Simulation summary

Crystal & Space group & Case & Method & Result \\
\hline
ZnAlPS & R3m & holes & HSE06+SOC & thermoelectric power at 300 K and a carrier density of 1e+18 cm⁻³ 525 μV K⁻¹; thermoelectric power at 300 K and a carrier density of 1e+19 cm⁻³ 332 μV K⁻¹; thermoelectric power at 300 K and a carrier density of 1e+20 cm⁻³ 162 μV K⁻¹; thermoelectric power at 300 K and a carrier density of 1e+21 cm⁻³ 46 μV K⁻¹ \\
Sr2ScRuO6 & C2/m & - & r2SCAN and HSE06 & frequency of the most intense IR-active phonon 289 cm-1; maximum IR mode intensity 2315 km/mol; summed IR intensity ΣI_IR 14975 km/mol; max. polar LO freq. 782 cm-1 \\